First-principles data

With r2SCAN, we obtain for an O atom (bonded to 1 In and 2 Zn; 3.21 Å from the defect) at an O vacancy (charge 0; the missing O was bonded to 3 In; nearest metals In at 1.9 Å, In at 2.0 Å, In at 3.0 Å, Zn at 3.3 Å and In at 3.6 Å) in InGaZnO4 in a low-density amorphous state at 4.75 g/cm³ (remark: not checked against measurements; a learned potential made the glass; with the core hole its sign may differ) an initial-state chemical shift of the O 1s binding energy from its mean in the defect-free film of -0.33 eV and an initial-state O 1s core-level binding energy shift relative to the same atom in the defect-free structure of -0.10 eV.